First-principles data

OFR2 run on TiPdNiAl intermetallic in F-43m, #216 finished: formation energy from the elements = -0.66 eV/atom